## Cs₂CaH₄ (space group I4/mmm)
a fit to the RPA's screening (on r2SCAN's bands) results
screening parameter μ: 1.17 Å⁻¹

## KSr₂ScSe₄ (space group Cmmm)
a fit to the RPA's screening (on r2SCAN's bands) results
screening parameter μ: 1.20 Å⁻¹

## Ca₂C₃ (space group C2/m)
a fit to the RPA's screening (on r2SCAN's bands) results
screening parameter μ: 1.33 Å⁻¹

## Tl₂SCl₆ (space group Fm3̄m)
a fit to the RPA's screening (on r2SCAN's bands) results
screening parameter μ: 1.25 Å⁻¹

## Ba₃Tm₂S₆ (space group R3̄c)
a fit to the RPA's screening (on r2SCAN's bands) results
screening parameter μ: 1.25 Å⁻¹

## Tl₂BaSnTe₄ (space group I4̄2m)
a fit to the RPA's screening (on r2SCAN's bands) results
screening parameter μ: 1.15 Å⁻¹

## Cd2P2Se6 (space group R-3)
a fit to the RPA's screening (on r2SCAN's bands) results
screening parameter μ: 1.21 Å⁻¹

## CsGaS₂-mC16
a fit to the RPA's screening (on r2SCAN's bands) results
screening parameter μ: 1.20 Å⁻¹